Simulation summary

* AlBi₂O₆Sc (P2₁/c, No. 14): DFT (r2SCAN) bulk modulus K 182 GPa
* L12 Pt₃V, substitutional Al on the Pt site, substitution level 1/24: DFT (r2SCAN) lattice parameter a 3.898 Å, average bond length at the dopant site (12 nearest neighbors) 2.739 Å, relative change in mean atomic volume -0.083 %
* AsIn₃S₃ (010) surface (Cm, No. 8), thickness t = 8.1 Å: DFT (PBEsol) specific surface energy 0.38 J m⁻²
* Pd4P (I41/a), (110) surface, 3.6 Å film: hybrid DFT (HSE06) computed Eg 0.00 eV
* Al₂As₅B₂In (Cm, No. 8): BEEF-vdW computed Eg 0.35 eV
* CoNiTiZn (110) surface (F4̄3m, No. 216), thickness t = 6.1 Å: SevenNet-l3i5 (machine-learned potential) specific surface energy 1.47 J m⁻²
* AsGaHf₄N₂ (P6̄m2, No. 187): DFT-LDA (remark: doubtful: it includes the strain energy of another functional's geometry) enthalpy of formation -1.55 eV per atom
* YRhP (I41md): hybrid DFT (HSE06) computed Eg 0.00 eV
* A15 GeMo₃, substitutional W on the Mo site, substitution level 1/24: DFT (PBEsol) energy of substitution 0.40 eV
* Sc3Si5 (P31m), neutral Sc interstitial, 24-atom cell: DFT (PBEsol) (remark: doubtful: the average over energy may be far from the value at the Fermi level itself, and can even change the other way) average DOS within approximately ±0.4 eV of the Fermi level 0.438 states/eV per atom
* Rh₆Ti₅V (Immm, No. 71): DFT (r2SCAN) lattice parameter a 4.157 Å, b lattice parameter 6.880 Å, c 12.15 Å, ρ_calc 8.673 g/cm³, average nearest-neighbor distance 2.581 Å, shortest nearest-neighbor distance 2.555 Å
* CaInZn (101̄0) surface (P6̄2m, No. 189), thickness t = 18.8 Å: r²SCAN+rVV10 specific surface energy 0.92 J m⁻²
* AlCa₂Ge₄Pt₃ (P4̄m2, No. 115), neutral Pt vacancy (4-fold site), 30 atoms per supercell, pure elements as reference: DFT-LDA (remark: doubtful: it includes the strain energy of another functional's geometry) E_form 1.93 eV
* KAgC2 (P4/mmm), neutral Ag vacancy, 32-atom cell: hybrid DFT (HSE06) computed width of the largest electronic gap close to EF 2.535 eV, computed E_LUMO − E_HOMO 0.441 eV, total spin magnetic moment of the cell 1 μB, maximum atom-resolved spin moment 0.168 μB
* AlAs₆Ga₂In₃ (Pm, No. 6), neutral As-on-Ga antisite defect (site 1 of 2), 24-atom host supercell: DFT (r2SCAN) average outward displacement of the defect's nearest neighbors 0.101 Å, maximum host-atom displacement 0.142 Å
* Hg₂MgTe₃ (100) surface (Cmc2₁, No. 36), thickness t = 6.9 Å: hybrid DFT (HSE06) specific surface energy 0.11 J m⁻²